DFT results

## Ti$_3$B$_2$O (Immm, orthorhombic)
SevenNet-0 (machine-learned potential) results
relative energy E$_{rel}$ (reference: C2/m ordering): 48.73 meV per atom

## PbMgSe2 (R-3m), P-1 order with 50% unlike pairs
HSE06 results
remark: doubtful: it includes the strain energy of another functional's geometry
relative energy E$_{rel}$ (reference: C2/m ordering): -10.42 meV per atom

## Ba$_2$OHI (P1, triclinic)
PBEsol+D3(BJ) results
remark: doubtful: it includes the strain energy of another functional's geometry
relative energy E$_{rel}$ (reference: C2/m ordering): 50.96 meV per atom

## Li$_2$NaCs$_2$Br$_5$ (P$\bar{1}$, triclinic)
CAM-B3LYP results
remark: doubtful: it includes the strain energy of another functional's geometry
relative energy E$_{rel}$ (reference: C2/m ordering): -156.0 meV per atom

## Zn$_2$BaRb$_2$S$_4$ (P$\bar{1}$, triclinic), P-1 order with 50% unlike pairs
BLYP results
remark: doubtful: it includes the strain energy of another functional's geometry
relative energy E$_{rel}$ (reference: C2/m ordering): 20.39 meV per atom

## SnGeSe2 (C2/m)
HSE06 results
remark: doubtful: it includes the strain energy of another functional's geometry
relative energy E$_{rel}$ (reference: C2/m ordering): -3.923 meV per atom

## PtHfSe$_4$ (P1, triclinic)
rev-vdW-DF2 results
relative energy E$_{rel}$ (reference: C2/m ordering): 33.26 meV per atom
reciprocal of the direction-averaged inverse hole effective mass: 0.618 m_0

## PtNb2S6 (P-1), P-1 order
rev-vdW-DF2 results
remark: doubtful: the cell's symmetry or starting geometry may have kept it from a lower structure
relative energy E$_{rel}$ (reference: C2/m ordering): -0.429 meV per atom